First-principles data

With r2SCAN, we obtain for an O atom (bonded to 1 In and 2 Ga at 1.84 to 2.28 Å) in amorphous InGaZnO4 of low density (4.75 g/cm³) (defect-free, quenched sample 2) (remark: such values missed their lab check; a learned potential made the glass) a C_Q (e²qQ/h) of ¹⁷O of 4.49 MHz and a quadrupolar asymmetry parameter η$_{Q}$ of 0.83.